Simulation summary

Boltzmann equation in r2SCAN gives Zn3NF3 (Pm-3m) (temperature: 300) a Tr(κ_L)/3 (r2SCAN, T = 300 K) of 5.8 W m⁻¹ K⁻¹, a r2SCAN BTE phonon thermal conductivity κ_ph in the direction of poorest heat conduction at 300 K of 5.76 W m⁻¹ K⁻¹, a r2SCAN Boltzmann-transport lattice thermal conductivity anisotropy (highest/lowest direction) at 300 K of 1.00, a ⟨Γ/ω⟩ (phonon BTE, r2SCAN, 300 K) of 5.55 % and a relative coherence contribution to the lattice thermal conductivity at 300 K (BTE, r2SCAN) of 10.72 %. Boltzmann equation in r2SCAN gives TaPtGa (F-43m) (temperature: 300) a Tr(κ_L)/3 (r2SCAN, T = 300 K) of 30.4 W m⁻¹ K⁻¹, a r2SCAN BTE phonon thermal conductivity κ_ph in the direction of poorest heat conduction at 300 K of 30.41 W m⁻¹ K⁻¹, a r2SCAN Boltzmann-transport lattice thermal conductivity anisotropy (highest/lowest direction) at 300 K of 1.00, a ⟨Γ/ω⟩ (phonon BTE, r2SCAN, 300 K) of 0.30 % and a relative coherence contribution to the lattice thermal conductivity at 300 K (BTE, r2SCAN) of 1.00 %. Boltzmann equation in r2SCAN gives AcHO (#166) (temperature: 300) a Tr(κ_L)/3 (r2SCAN, T = 300 K) of 18.0 W m⁻¹ K⁻¹, a r2SCAN BTE phonon thermal conductivity κ_ph in the direction of poorest heat conduction at 300 K of 12.29 W m⁻¹ K⁻¹, a r2SCAN Boltzmann-transport lattice thermal conductivity anisotropy (highest/lowest direction) at 300 K of 1.70, a ⟨Γ/ω⟩ (phonon BTE, r2SCAN, 300 K) of 1.64 % and a relative coherence contribution to the lattice thermal conductivity at 300 K (BTE, r2SCAN) of 0.60 %. Boltzmann equation in r2SCAN predicts that NdYbHf2Si8C3N11 (#1) (temperature: 300) has a Tr(κ_L)/3 (r2SCAN, T = 300 K) of 2.21 W m⁻¹ K⁻¹, a r2SCAN BTE phonon thermal conductivity κ_ph in the direction of poorest heat conduction at 300 K of 1.93 W m⁻¹ K⁻¹, a r2SCAN Boltzmann-transport lattice thermal conductivity anisotropy (highest/lowest direction) at 300 K of 1.22, a mean fractional phonon linewidth ⟨Γ/ω⟩ at T = 300 K from r²SCAN of 2.9 % and a relative coherence contribution to the lattice thermal conductivity at 300 K (BTE, r2SCAN) of 20.75 %. Boltzmann equation in r2SCAN gives ZrSn2O6 (#136) (temperature: 300) a Tr(κ_L)/3 (r2SCAN, T = 300 K) of 25.0 W m⁻¹ K⁻¹, a r2SCAN BTE phonon thermal conductivity κ_ph in the direction of poorest heat conduction at 300 K of 22.71 W m⁻¹ K⁻¹, a r2SCAN Boltzmann-transport lattice thermal conductivity anisotropy (highest/lowest direction) at 300 K of 1.30, a ⟨Γ/ω⟩ (phonon BTE, r2SCAN, 300 K) of 1.14 % and a relative coherence contribution to the lattice thermal conductivity at 300 K (BTE, r2SCAN) of 2.15 %. Boltzmann equation in r2SCAN gives Cs8ZnIn10 (#126) (temperature: 300) a Tr(κ_L)/3 (r2SCAN, T = 300 K) of 0.24 W m⁻¹ K⁻¹, a r2SCAN BTE phonon thermal conductivity κ_ph in the direction of poorest heat conduction at 300 K of 0.23 W m⁻¹ K⁻¹, a r2SCAN Boltzmann-transport lattice thermal conductivity anisotropy (highest/lowest direction) at 300 K of 1.09, a ⟨Γ/ω⟩ (phonon BTE, r2SCAN, 300 K) of 6.12 % and a relative coherence contribution to the lattice thermal conductivity at 300 K (BTE, r2SCAN) of 30.97 %. Boltzmann equation in r2SCAN gives In2Ga3O6N (#186) (temperature: 300) a Tr(κ_L)/3 (r2SCAN, T = 300 K) of 20.5 W m⁻¹ K⁻¹, a r2SCAN BTE phonon thermal conductivity κ_ph in the direction of poorest heat conduction at 300 K of 15.39 W m⁻¹ K⁻¹, a r2SCAN Boltzmann-transport lattice thermal conductivity anisotropy (highest/lowest direction) at 300 K of 1.50, a ⟨Γ/ω⟩ (phonon BTE, r2SCAN, 300 K) of 1.35 % and a relative coherence contribution to the lattice thermal conductivity at 300 K (BTE, r2SCAN) of 1.43 %. Boltzmann equation in r2SCAN predicts that ordered Sn0.5Ge0.5O2 (#65) (temperature: 300) has a Tr(κ_L)/3 (r2SCAN, T = 300 K) of 32.6 W m⁻¹ K⁻¹, a r2SCAN BTE phonon thermal conductivity κ_ph in the direction of poorest heat conduction at 300 K of 25.41 W m⁻¹ K⁻¹, a r2SCAN Boltzmann-transport lattice thermal conductivity anisotropy (highest/lowest direction) at 300 K of 1.48, a ⟨Γ/ω⟩ (phonon BTE, r2SCAN, 300 K) of 1.07 % and a relative coherence contribution to the lattice thermal conductivity at 300 K (BTE, r2SCAN) of 0.86 %. Boltzmann equation in r2SCAN gives orthorhombic ZnSnN2 (#33) (temperature: 300) a Tr(κ_L)/3 (r2SCAN, T = 300 K) of 45.6 W m⁻¹ K⁻¹, a r2SCAN BTE phonon thermal conductivity κ_ph in the direction of poorest heat conduction at 300 K of 44.41 W m⁻¹ K⁻¹, a r2SCAN Boltzmann-transport lattice thermal conductivity anisotropy (highest/lowest direction) at 300 K of 1.06, a ⟨Γ/ω⟩ (phonon BTE, r2SCAN, 300 K) of 0.41 % and a relative coherence contribution to the lattice thermal conductivity at 300 K (BTE, r2SCAN) of 0.43 %. Boltzmann equation in r2SCAN gives 2H-SiC (temperature: 300) a Tr(κ_L)/3 (r2SCAN, T = 300 K) of 471.5 W m⁻¹ K⁻¹, a r2SCAN BTE phonon thermal conductivity κ_ph in the direction of poorest heat conduction at 300 K of 425.43 W m⁻¹ K⁻¹, a r2SCAN Boltzmann-transport lattice thermal conductivity anisotropy (highest/lowest direction) at 300 K of 1.16, a ⟨Γ/ω⟩ (phonon BTE, r2SCAN, 300 K) of 0.13 % and a relative coherence contribution to the lattice thermal conductivity at 300 K (BTE, r2SCAN) of 0.02 %. In experiments on SiC (6H, P63mc), the thermal conductivity is 5 W/(cm K) (300 K). Boltzmann equation in r2SCAN predicts that GaGeP (P3m1) (temperature: 300) has a Tr(κ_L)/3 (r2SCAN, T = 300 K) of 39.6 W m⁻¹ K⁻¹, a r2SCAN BTE phonon thermal conductivity κ_ph in the direction of poorest heat conduction at 300 K of 28.66 W m⁻¹ K⁻¹, a r2SCAN Boltzmann-transport lattice thermal conductivity anisotropy (highest/lowest direction) at 300 K of 1.57, a ⟨Γ/ω⟩ (phonon BTE, r2SCAN, 300 K) of 0.60 % and a relative coherence contribution to the lattice thermal conductivity at 300 K (BTE, r2SCAN) of 1.00 %. Boltzmann equation in r2SCAN predicts that ZnB2S4 (I-4) (temperature: 300) has a Tr(κ_L)/3 (r2SCAN, T = 300 K) of 17.6 W m⁻¹ K⁻¹, a r2SCAN BTE phonon thermal conductivity κ_ph in the direction of poorest heat conduction at 300 K of 16.99 W m⁻¹ K⁻¹, a r2SCAN Boltzmann-transport lattice thermal conductivity anisotropy (highest/lowest direction) at 300 K of 1.10, a ⟨Γ/ω⟩ (phonon BTE, r2SCAN, 300 K) of 0.81 % and a relative coherence contribution to the lattice thermal conductivity at 300 K (BTE, r2SCAN) of 0.64 %.